Calculated properties

Formula & Case & Method & Remark & ECN of O & Mean bond length at O sites [Å] \\
\hline
antipolar Pbca phase of Hf$_{0.5}$Zr$_{0.5}$O$_2$ with Gd substituted on 12.5% of the cation sites and 3.12% of the O sites vacant for charge compensation & in-plane lattice fixed to the polar phase's (001) plane at +2% biaxial strain, most stable orientation of this phase, one Hf$_{14}$Zr$_{14}$Gd$_4$O$_{62}$ special quasirandom structure & r2SCAN+rVV10 & - & 3.3 & 2.156 \\
nonpolar orthorhombic Pbcn polymorph of Hf$_{0.75}$Zr$_{0.25}$O$_2$ at an Ge cation fraction of 6.25% & stress-free, Hf$_{23}$Zr$_7$Ge$_2$O$_{64}$ SQS supercell, one configuration & r2SCAN+rVV10 & - & 2.9 & 2.067 \\
monoclinic (P21/c) ZrO2 with Sr on 6.25% of the cation sites and Nb on 12.5% of the cation sites & stress-free, one quasi-random Zr26Nb4Sr2O64 cell & r2SCAN+rVV10 & - & 3.3 & 2.129 \\
tetragonal polymorph of HfO$_2$ (P42/nmc) with 3.12% of its cation sites taken by La and 3.12% by V & stress-free, Hf$_{30}$LaVO$_{64}$ SQS supercell, one configuration & r2SCAN+rVV10 & the tetragonal cell is distorted, and is tetragonal only on average & 3.1 & 2.109 \\
barium and tungsten co-doped ZrO$_2$, antipolar orthorhombic phase (Pbca), at 3.12% and 3.12% of cation sites, respectively & stress-free, Zr$_{30}$BaWO$_{64}$ SQS supercell, one configuration & r2SCAN+rVV10 & - & 3.3 & 2.139 \\